- antipolar Pbca HfO2 co-doped with 3.12% La and 3.12% Al on the cation sublattice and charge-compensated by 1.56% vacancies on the O sublattice, no applied stress, one SQS realization with cell contents Hf30LaAlO63: HSE06 on r2SCAN+rVV10 geometries (remark: not checked against measurements) highest occupied level relative to that of the polar Pca2_1 phase, aligned at the anions -0.05 eV, conduction-band offset relative to the polar Pca21 phase (anion-aligned) 0.16 eV
- antipolar Pbca phase of Hf0.5Zr0.5O2 with Mg substituted on 6.25% of the cation sites and 3.12% of the O sites vacant for charge compensation, no applied stress, one SQS realization with cell contents Hf15Zr15Mg2O62: HSE06 on r2SCAN+rVV10 geometries (remark: not checked against measurements) highest occupied level relative to that of the polar Pca2_1 phase, aligned at the anions -0.06 eV, conduction-band offset relative to the polar Pca21 phase (anion-aligned) -0.06 eV
- monoclinic Hf0.5Zr0.5O2, space group P21/c, with Ti substituted on 9.38% of the cation sublattice, no applied stress, one SQS realization with cell contents Zr15Hf14Ti3O64: HSE06 on r2SCAN+rVV10 geometries (remark: not checked against measurements) highest occupied level relative to that of the polar Pca2_1 phase, aligned at the anions 0.04 eV, conduction-band offset relative to the polar Pca21 phase (anion-aligned) -0.03 eV
- Ga/Ta co-doped orthorhombic Pbcn Hf0.5Zr0.5O2 with 3.12% Ga and 3.12% Ta on the cation sites, no applied stress, one SQS realization with cell contents Hf15Zr15GaTaO64: HSE06 on r2SCAN+rVV10 geometries (remark: not checked against measurements) highest occupied level relative to that of the polar Pca2_1 phase, aligned at the anions -0.35 eV, conduction-band offset relative to the polar Pca21 phase (anion-aligned) 0.18 eV